DFT results

compound & space group & system & method & remark & photon energy at which the absorption coefficient reaches 1 μm⁻¹ [eV] \\
\hline
Zn$_2$Ti$_3$O$_8$ & P6$_3$mc & gap: HSE06, wavelength: 450, thickness: 500 & r2SCAN with independent particles and HSE06's gap, where absorption reaches 1 per μm & by direct transitions alone, 0.08 eV above the indirect gap & 4.16 \\
K$_2$GeTe$_4$ & P2$_1$/c & gap: HSE06, wavelength: 589, thickness: 500 & r2SCAN with independent particles and HSE06's gap, where absorption reaches 1 per μm & by direct transitions alone, 0.11 eV above the indirect gap & 2.03 \\